Calculated properties

In$_6$P$_5$As (1 0 0) [C2] (film 18.8 angstroms in thickness) was studied in SevenNet-l3i5 (machine-learned potential), where its γ$_{surf}$ equals 0.58 J m⁻².